When NH3 adsorbed on Mo(321) precovered with 3.0 (CH3)3CN per nm² (1.67 nm² cell) is calculated with rev-vdW-DF2 (remark: this method missed its lab check on clean surfaces; the layer rearranges into a lower form than its reference; the search may have missed a lower arrangement of the layer; the clean surface's cell may differ in width), the adsorption energy relative to that on the clean surface (positive = destabilized) is 0.19 eV.
We ran r²SCAN+rVV10//rev-vdW-DF2 on SiHI2 adsorbed on Si-terminated TaSi2(10-12) precovered with 6.5 I per nm² (1.53 nm² cell) (remark: the same calculation in rev-vdW-DF2 missed its lab check on clean surfaces; the surface itself rearranges; the layer rearranges into a higher form than its reference, and a lower one may exist; an adsorbed state may be short-lived; the search may have missed a lower arrangement of the layer) and found that its adsorption energy relative to that on the clean surface (positive = destabilized) is 1.48 eV.
When a SiH$_3$SiH$_2$ surface species on the silicon termination of C54-TiSi$_2$(111) with C$_6$H$_6$ preadsorbed at an areal density of 1.7 nm⁻² (lateral cell area: 1.82 nm²) is calculated with rev-vdW-DF2 (remark: this method missed its lab check on clean surfaces; the clean surface's cell may differ in width), the adsorption energy relative to that on the clean surface (positive = destabilized) is -0.07 eV.
We ran optB88-vdW//rev-vdW-DF2 on BH$_2$(ad) on a Rh(211) slab preloaded with 1.7 acac ligands per nm² (1.78 nm² cell, acac: acetylacetonate) (remark: the same calculation in rev-vdW-DF2 missed its lab check on clean surfaces; an adsorbed state may be short-lived; the clean surface's cell may differ in width) and found that its adsorption energy relative to that on the clean surface (positive = destabilized) is 0.05 eV.
When H2 adsorbed on Ir(211) precovered with 14.6 F per nm² (1.09 nm² cell) is calculated with RPBE//rev-vdW-DF2 (remark: the same calculation in rev-vdW-DF2 missed its lab check on clean surfaces; an adsorbed state may be short-lived; it may split as it lands; the layer has a lower arrangement that the search missed), the adsorption energy relative to that on the clean surface (positive = destabilized) is -0.01 eV.
We ran RPBE//rev-vdW-DF2 on atomic Cl adsorbed on Si-terminated CoSi2(111) precovered with 3.4 (EtCp) per nm² (lateral cell area: 1.49 nm²) (remark: the same calculation in rev-vdW-DF2 missed its lab check on clean surfaces; the layer rearranges into a lower form than its reference; the clean surface's cell may differ in width) and found that its adsorption energy relative to that on the clean surface (positive = destabilized) is 0.70 eV.
We ran optB88-vdW//rev-vdW-DF2 on COOH on Ru(10-15) with preadsorbed ethylbenzene (1.8 molecules/nm²) (1.69 nm² cell, PhEt: ethylbenzene) (remark: the same calculation in rev-vdW-DF2 missed its lab check on clean surfaces; the clean surface's cell may differ in width) and found that its adsorption energy relative to that on the clean surface (positive = destabilized) is -0.06 eV.
We ran rev-vdW-DF2 on SiCl4 adsorbed on Si-terminated PtSi(011) (axes b < a < c) precovered with 10.1 Pt per nm² (1.58 nm² cell) (remark: this method missed its lab check on clean surfaces; it binds differently on the clean surface) and found that its adsorption energy relative to that on the clean surface (positive = destabilized) is -0.22 eV.
When RuF5 adsorbed on Ru/Si-terminated CsCl-type RuSi(110) precovered with 7.2 CH3 per nm² (lateral cell area: 0.97 nm²) is calculated with r²SCAN+rVV10//rev-vdW-DF2 (remark: the same calculation in rev-vdW-DF2 missed its lab check on clean surfaces; the surface itself rearranges; the layer rearranges into a higher form than its reference, and a lower one may exist; an adsorbed state may be short-lived), the adsorption energy relative to that on the clean surface (positive = destabilized) is 1.10 eV.
When HI adsorbed on Si-terminated Mo3Si(110) precovered with 5.9 I per nm² (1.35 nm² cell) is calculated with optB88-vdW//rev-vdW-DF2 (remark: the same calculation in rev-vdW-DF2 missed its lab check on clean surfaces; an adsorbed state may be short-lived; it binds differently on the clean surface), the adsorption energy relative to that on the clean surface (positive = destabilized) is 0.28 eV.
When a SiH$_2$Cl$_2$ adsorbate on Si-terminated NiSi$_2$(111) bearing 15.6 Ni atoms nm⁻² (lateral cell area: 1.15 nm²) is calculated with optB88-vdW//rev-vdW-DF2 (remark: the same calculation in rev-vdW-DF2 missed its lab check on clean surfaces; an adsorbed state may be short-lived; it may split as it lands; it binds differently on the clean surface), the adsorption energy relative to that on the clean surface (positive = destabilized) is -1.21 eV.
We ran r²SCAN+rVV10//rev-vdW-DF2 on Ru(tmm)(CO)3 adsorbed on Al-terminated RuAl(100) precovered with 5.0 C2H5 per nm² (1.61 nm² cell, tmm: trimethylenemethane) (remark: the same calculation in rev-vdW-DF2 missed its lab check on clean surfaces; it binds differently on the clean surface) and found that its adsorption energy relative to that on the clean surface (positive = destabilized) is 1.11 eV.
We ran r²SCAN+rVV10//rev-vdW-DF2 on AlCl3 adsorbed on Al/Sc-terminated Al3Sc(111) precovered with 3.0 (Cp) per nm² (2.03 nm² cell) (remark: the same calculation in rev-vdW-DF2 missed its lab check on clean surfaces; the surface itself rearranges; may include a further rebuilding of the surface; the clean surface's cell may differ in width) and found that its adsorption energy relative to that on the clean surface (positive = destabilized) is 0.36 eV.
We ran RPBE//rev-vdW-DF2 on atomic H adsorbed on Ni/Si-terminated NiSi(111) precovered with 1.9 dmap per nm² (1.54 nm² cell, dmap: 1-dimethylamino-2-propoxide) (remark: the same calculation in rev-vdW-DF2 missed its lab check on clean surfaces; the layer rearranges into a lower form than its reference; the clean surface's cell may differ in width) and found that its adsorption energy relative to that on the clean surface (positive = destabilized) is 0.01 eV.
We ran r²SCAN+rVV10//rev-vdW-DF2 on atomic Al adsorbed on Al-terminated θ-CuAl2(001) precovered with 8.2 F per nm² (lateral cell area: 1.83 nm²) (remark: the same calculation in rev-vdW-DF2 missed its lab check on clean surfaces; the surface itself rearranges; may include a further rebuilding of the surface; the clean surface's cell may differ in width) and found that its adsorption energy relative to that on the clean surface (positive = destabilized) is 0.35 eV.
We ran optB88-vdW//rev-vdW-DF2 on SiHCl2 adsorbed on Si-terminated IrSi(011) (axes b < a < c) precovered with 2.5 CH2CHCH2 per nm² (1.57 nm² cell) (remark: the same calculation in rev-vdW-DF2 missed its lab check on clean surfaces; an adsorbed state may be short-lived) and found that its adsorption energy relative to that on the clean surface (positive = destabilized) is 0.39 eV.
We ran r²SCAN+rVV10//rev-vdW-DF2 on Nb(CH3)3Cl2 adsorbed on Si-terminated NbSi2(10-12) precovered with 6.5 CH3 per nm² (1.53 nm² cell) (remark: the same calculation in rev-vdW-DF2 missed its lab check on clean surfaces; the surface itself rearranges; may include a further rebuilding of the surface; it binds differently on the clean surface) and found that its adsorption energy relative to that on the clean surface (positive = destabilized) is 1.10 eV.
When CoCp2 adsorbed on Co/Si-terminated CoSi(100) precovered with 3.8 I per nm² (lateral cell area: 1.56 nm²) is calculated with r²SCAN+rVV10//rev-vdW-DF2 (remark: the same calculation in rev-vdW-DF2 missed its lab check on clean surfaces; the energy of spin polarization is rev-vdW-DF2's; the search may have missed a lower arrangement of the layer; the slab's lower magnetic state isn't used), the adsorption energy relative to that on the clean surface (positive = destabilized) is -0.94 eV.
When RhCl3 adsorbed on Si-terminated MnP-type RhSi(011) (axes b < a < c) precovered with 7.6 CH3 per nm² (lateral cell area: 1.58 nm²) is calculated with r²SCAN+rVV10//rev-vdW-DF2 (remark: the same calculation in rev-vdW-DF2 missed its lab check on clean surfaces; the layer rearranges into a higher form than its reference, and a lower one may exist; an adsorbed state may be short-lived; it may split as it lands; the search may have missed a lower arrangement of the layer), the adsorption energy relative to that on the clean surface (positive = destabilized) is 2.29 eV.
When Ni(cyclo[CCHCHCHCH])(NO) adsorbed on Ni-terminated δ-Ni2Si(100) (axes b < a < c) precovered with 15.3 Si per nm² (lateral cell area: 1.05 nm²) is calculated with r²SCAN+rVV10//rev-vdW-DF2 (remark: the same calculation in rev-vdW-DF2 missed its lab check on clean surfaces; the surface itself rearranges; an adsorbed state may be short-lived; an adsorbate's ring lies on the surface, and has nearly left its metal; it binds differently on the clean surface), the adsorption energy relative to that on the clean surface (positive = destabilized) is -0.67 eV.